Simulation summary

SrPb3 in Pm-3m, r2SCAN structure; HSE06 (remark: the lattice has imaginary phonons at 295 K in one or more functionals); product ρλ of resistivity and mean free path (constant mean free path): 24.7 ×10⁻¹⁶ Ω m²
orthorhombic Sr3Li4Sb4 in Immm, r2SCAN-relaxed structure, a < b < c; r2SCAN + SOC (remark: without dispersion, so weakly bound layers or chains may lie too far apart); product ρλ of resistivity and mean free path (constant mean free path, along a): 155 ×10⁻¹⁶ Ω m²; product ρλ of resistivity and mean free path (constant mean free path, along b): 73.3 ×10⁻¹⁶ Ω m²; product ρλ of resistivity and mean free path (constant mean free path, along c): 556 ×10⁻¹⁶ Ω m²; product ρλ of resistivity and mean free path (constant mean free path, from the conductivity's mean over directions): 137 ×10⁻¹⁶ Ω m²
trigonal ditantalum nitride (Ta2N) in P-3m1; r2SCAN (remark: not checked against measurements); product ρλ of resistivity and mean free path (constant mean free path, along a): 11.5 ×10⁻¹⁶ Ω m²; product ρλ of resistivity and mean free path (constant mean free path, along c): 7.38 ×10⁻¹⁶ Ω m²; product ρλ of resistivity and mean free path (constant mean free path, averaged over directions): 9.68 ×10⁻¹⁶ Ω m²
Y6Pt13Al4 in Im-3m, r2SCAN structure; LAK; product ρλ of resistivity and mean free path (constant mean free path): 29.0 ×10⁻¹⁶ Ω m²